Simulation summary

HISS run on PtCo2Fe in No. 119, (100)-oriented surface, 7.2 Å film (remark: doubtful: it includes the strain energy of another functional's geometry) finished: surface energy = 1.44 J/m²
r²SCAN+SOC run on Pt3Mn2Ti in No. 65 (remark: not the ground state; doubtful) finished: DOS within ~0.4 eV of EF = 0.509 states/eV per atom, maximum atom-resolved spin moment = 4.001 μB, largest orbital moment magnitude on any atom = 0.025 μB
HSE06 run on GaAl3PAs3 in Amm2 finished: calculated widest gap in the density of states around EF = 2.008 eV, calculated gap between the highest occupied and lowest unoccupied levels = 2.008 eV
PET-OMAD-S (machine-learned potential) run on PtZr2Mg in No. 99 (remark: without LO-TO splitting) finished: highest optical phonon frequency at Γ = 283 cm-1
r2SCAN run on ordered Cd0.5Hg0.5S in No. 115, (100)-oriented surface, 10.4 Å film finished: surface energy = 0.36 J/m²
r²SCAN+D3(BJ)-ATM run on Ga2AuRhSr in No. 129, (110)-oriented surface, 8.7 Å film finished: work function = 3.75 eV
DD-PBE0 run on MnPbNa2Cl6 in No. 146, Br substituting for Cl (site 1 of 2), 1 in 24 finished: calculated widest gap in the density of states around EF = 5.526 eV, calculated gap between the highest occupied and lowest unoccupied levels = 5.526 eV, total spin magnetic moment of the cell = 20 μB, maximum atom-resolved spin moment = 4.586 μB
HSE06 run on Pd5HfSc4 in No. 123, (110)-oriented surface, 9.2 Å film (remark: doubtful: it includes the strain energy of another functional's geometry) finished: surface energy = 1.30 J/m²
PBEsol run on HfCdF6 in No. 225, (001)-oriented surface, 8.4 Å film finished: valence band maximum below the vacuum level = 9.88 eV
r2SCAN run on GaNiCoSc in No. 216, Mn substituting for Sc, 1 in 8 finished: DOS within ~0.4 eV of EF = 0.311 states/eV per atom, spin polarization near the Fermi level = 55.21 %, total spin magnetic moment of the cell = 12.3 μB, maximum atom-resolved spin moment = 3.348 μB
LDA run on CdCl2 in No. 166, two-dimensional crystal, 2 layers finished: EA = 4.63 eV
HSE06 run on NiTiSb in No. 216, Pt substituting for Ni, 1 in 8 (remark: doubtful: it includes the strain energy of another functional's geometry) finished: substitution energy E_sub = -0.54 eV
SevenNet-0 (machine-learned potential) run on Nb4O5 in No. 137, N substituting for O (site 1 of 2), 1 in 20 finished: substitution energy E_sub = 2.79 eV
r²SCAN+D3(BJ) run on AsSb2P3 in No. 8 (remark: doubtful: the gap is so narrow that the bands may be inverted) finished: directionally averaged hole effective mass (harmonic mean) = 0.239 m_e
mTASK run on Ca2Pd3AgAs4 in P-4m2, neutral Ag interstitial, 40-atom cell finished: DOS within ~0.4 eV of EF = 0.304 states/eV per atom
PBEsol+D3 run on Sn2Zn3SiO9 in No. 5 (remark: doubtful: it includes the strain energy of another functional's geometry) finished: excess enthalpy over a mechanical mixture of Amm2 ZnSiO3 and Amm2 ZnSnO3 = -3.814 meV per atom